Computed values

DyNiAl in P-62m, No. 189 / r²SCAN / calculated density: 7.71 g/cm3 / energy relative to the most stable decomposition products: 8 meV per atom / total DOS at the Fermi energy: 0.77 per eV per atom
Y3GaS6 in R3 / r²SCAN / calculated density: 3.75 g/cm3 / energy relative to the most stable decomposition products: 130 meV per atom / cohesive energy of the solid: 5.18 eV/atom
ZrTiSi2 in Pmn2_1, No. 31 / r²SCAN / calculated density: 5.00 g/cm3 / energy relative to the most stable decomposition products: 20 meV per atom / cohesive energy of the solid: 5.79 eV/atom / total DOS at the Fermi energy: 0.24 per eV per atom
GaAlS3 in Cc, No. 9 / r²SCAN+rVV10 / calculated density: 2.99 g/cm3 / energy relative to the most stable decomposition products: 15 meV per atom / cohesive energy of the solid: 4.23 eV/atom
LaMgNi2Ge2 in P-3m1, No. 164 / r²SCAN / calculated density: 6.68 g/cm3 / energy relative to the most stable decomposition products: 14 meV per atom / cohesive energy of the solid: 4.39 eV/atom / total DOS at the Fermi energy: 0.63 per eV per atom
ZnIn2SnP4 in I-4, No. 82 / r²SCAN+rVV10 / calculated density: 4.67 g/cm3 / energy relative to the most stable decomposition products: 3 meV per atom / cohesive energy of the solid: 3.38 eV/atom
CdAl4As4S in R3m, No. 160 / r²SCAN / calculated density: 3.94 g/cm3 / energy relative to the most stable decomposition products: -11 meV per atom / cohesive energy of the solid: 3.66 eV/atom
LuFeC2 in Amm2, No. 38 / r²SCAN / calculated density: 9.16 g/cm3 / energy relative to the most stable decomposition products: 48 meV per atom / cohesive energy of the solid: 6.32 eV/atom / total DOS at the Fermi energy: 0.41 per eV per atom
Sr4Fe3O10 in I4/mmm / r²SCAN+U / calculated density: 5.45 g/cm3 / energy relative to the most stable decomposition products: -2 meV per atom / total DOS at the Fermi energy: 0.10 per eV per atom
TbPt2Cu3 in P6/mmm, No. 191 / r²SCAN / calculated density: 12.84 g/cm3 / energy relative to the most stable decomposition products: 20 meV per atom / total DOS at the Fermi energy: 0.24 per eV per atom
La3ZrPd12 in P4/mmm, No. 123 / r²SCAN / calculated density: 10.36 g/cm3 / energy relative to the most stable decomposition products: 5 meV per atom / cohesive energy of the solid: 4.99 eV/atom / total DOS at the Fermi energy: 0.21 per eV per atom
La4Sb3 in I-43d, No. 220 / r²SCAN+rVV10 / calculated density: 6.75 g/cm3 / energy relative to the most stable decomposition products: -2 meV per atom / cohesive energy of the solid: 4.95 eV/atom / total DOS at the Fermi energy: 1.14 per eV per atom